## bare Ru(0001), reaction [C3H7O]* + Hf(NMe2)4 → NMe2* + [C3H7O]Hf(NMe2)3 (Hf(NMe2)4 = tetrakis(dimethylamido)hafnium) at a full inhibitor layer of isopropanol (bound by iPrOH → C3H7O* + ½ H2; 3.8 per nm²), 1.57 nm² cell, gas at 10 Pa
transition-state theory on r2SCAN+rVV10 results
remark: not checked against measurements; from a constrained structure, not a true saddle; the top may be a constrained point on the way into the layer; with estimated vibrations
log10 of the pre-exponential factor for the reaction from the adsorbed state in s⁻¹ at 250 °C: 8.6
log10 of the forward rate constant from the adsorbed state (s⁻¹) at 250 °C: -4.3

## OH-terminated amorphous SiO₂ (4.1 OH nm⁻²), reaction O-[C4H12NSi]* + HfCpCl3 → O-Hf(C5H5)Cl2* + [C4H12NSi]Cl (HfCpCl3 = trichloro(cyclopentadienyl)hafnium) at a full inhibitor layer of bis(dimethylamino)dimethylsilane (bound by SiMe2(NMe2)2 + H* → SiC4H12N* + C2H7N; 2.1 per nm²), less one molecule per cell,, 1.45 nm² supercell, gas pressure 10 Pa
transition-state theory on r2SCAN+rVV10 results
remark: not checked against measurements; one patch of a glass that a learned potential made; the reference layer relaxed to a lower form; the slab has a lower form; with estimated vibrations
log10 of the pre-exponential factor for the reaction from the adsorbed state in s⁻¹ at 250 °C: 12.6
log10 of the forward rate constant from the adsorbed state (s⁻¹) at 250 °C: -4.2

## OH-terminated amorphous Al₂O₃ (7.2 OH nm⁻²), reaction SiH4 → SiH3* + H*, 1.11 nm² supercell, gas pressure 10 Pa
transition-state theory on r2SCAN+rVV10 results
remark: this method missed its lab check on sticking probabilities; includes a surface proton's move; one patch of a glass that a learned potential made; the slab has a lower form; with estimated vibrations
log10 of the pre-exponential factor for the reaction from the adsorbed state in s⁻¹ at 250 °C: 10.5
log10 of the forward rate constant from the adsorbed state (s⁻¹) at 250 °C: 1.3

## clean (111) surface of copper, reaction [C6H4N3]* + Hf(NMe2)4 → NMe2* + [C6H4N3]Hf(NMe2)3* (Hf(NMe2)4 = tetrakis(dimethylamido)hafnium) at a full inhibitor layer of benzotriazole (bound by benzotriazole → C6H4N3* + ½ H2; 4.7 per nm²), less one molecule per cell,, 1.48 nm² supercell, gas pressure 10 Pa
transition-state theory on r2SCAN+rVV10 results
remark: not checked against measurements; an unconfirmed saddle; with estimated vibrations
log10 of the pre-exponential factor for the reaction from the adsorbed state in s⁻¹ at 250 °C: 9.9
log10 of the forward rate constant from the adsorbed state (s⁻¹) at 250 °C: -11.8

## clean (110) surface of tungsten, reaction HfCp(NMe2)3 → C11H22HfN3* + H* (by C-H scission; HfCp(NMe2)3 = (cyclopentadienyl)tris(dimethylamido)hafnium) at a full inhibitor layer of butylphosphonic acid (bound by BuPO3H2 → PC4H10O3* + ½ H2; 5.4 per nm²), less one molecule per cell,, 1.48 nm² supercell, gas pressure 10 Pa
transition-state theory on r2SCAN+rVV10 results
remark: not checked against measurements; from a constrained structure, not a true saddle; the reference layer relaxed to a lower form; with estimated vibrations
log10 of the pre-exponential factor for the reaction from the adsorbed state in s⁻¹ at 250 °C: 8.2
log10 of the forward rate constant from the adsorbed state (s⁻¹) at 250 °C: -45.7

## pristine (100) surface of TiN, reaction HfCl4 → HfCl3* + Cl* at a full inhibitor layer of bis(dimethylamino)dimethylsilane (bound by SiMe2(NMe2)2 → SiC4H12N* + C2H6N*; 1.1 per nm²), less one molecule per cell,, 1.78 nm² supercell, gas pressure 10 Pa
transition-state theory on r2SCAN+rVV10 results
remark: not checked against measurements; with estimated vibrations
log10 of the pre-exponential factor for the reaction from the adsorbed state in s⁻¹ at 250 °C: 13.1

## amorphous Si₃N₄ surface with 4.3 NH₂ nm⁻² and 4.3 NH nm⁻², reaction [C5H7O2]* + Hf(OiPr)4 → OiPr* + [C5H7O2]Hf(OiPr)3 (Hf(OiPr)4 = tetraisopropoxohafnium) at a full inhibitor layer of acetylacetone (enol) (bound by Hacac + NH2* → C5H7O2* + NH3; 3.4 per nm²), 1.16 nm² supercell, gas pressure 10 Pa
transition-state theory on r2SCAN+rVV10 results
remark: not checked against measurements; crowded by its periodic images; from a constrained structure, not a true saddle; its edge-sharing tetrahedra may be unusually reactive; one patch of a glass that a learned potential made; the slab has a lower form; with estimated vibrations
log10 of the pre-exponential factor for the reaction from the adsorbed state in s⁻¹ at 250 °C: 13.1
log10 of the forward rate constant from the adsorbed state (s⁻¹) at 250 °C: -41.0

## bare Mo(110), reaction [C4H9S]* + AlEt3 → Et* + [C4H9S]AlEt2 (AlEt3 = triethylaluminium) at a full inhibitor layer of butanethiol (bound by BuSH → C4H9S* + ½ H2; 5.9 per nm²), 1.54 nm² cell, gas at 10 Pa
transition-state theory on r2SCAN+rVV10 results
remark: not checked against measurements; from a constrained structure, not a true saddle; with estimated vibrations
log10 of the pre-exponential factor for the reaction from the adsorbed state in s⁻¹ at 250 °C: 10.7
log10 of the forward rate constant from the adsorbed state (s⁻¹) at 250 °C: -24.5

## hydroxylated m-ZrO₂(-111) with 4.5 × 10¹⁴ bridging OH/cm², reaction O-[C6H11]* + Ru(EtCp)2 → O-Ru(EtCp)* + [C6H11]EtCp* (Ru(EtCp)2 = bis(ethylcyclopentadienyl)ruthenium) at a full inhibitor layer of 3-hexyne (bound by hexyne + H* → C6H11*; 3.0 per nm²), 1.33 nm² supercell, gas pressure 10 Pa
transition-state theory on r2SCAN+rVV10 results
remark: not checked against measurements; from a constrained structure, not a true saddle; with estimated vibrations
log10 of the pre-exponential factor for the reaction from the adsorbed state in s⁻¹ at 250 °C: 12.5
log10 of the forward rate constant from the adsorbed state (s⁻¹) at 250 °C: -65.7

## OH-terminated amorphous HfO₂ (6.7 OH nm⁻²), reaction [I]* + Hf(NMe2)4 → NMe2* + [I]Hf(NMe2)3 (Hf(NMe2)4 = tetrakis(dimethylamido)hafnium) at a full inhibitor layer of iodoethane (bound by EtI → C2H5* + I*; 1.7 per nm²), less one molecule per cell,, 1.19 nm² supercell, gas pressure 10 Pa
transition-state theory on r2SCAN+rVV10 results
remark: not checked against measurements; from a constrained structure, not a true saddle; one patch of a glass that a learned potential made; the constraint may raise the top; with estimated vibrations
log10 of the pre-exponential factor for the reaction from the adsorbed state in s⁻¹ at 250 °C: 13.1
log10 of the forward rate constant from the adsorbed state (s⁻¹) at 250 °C: 0.6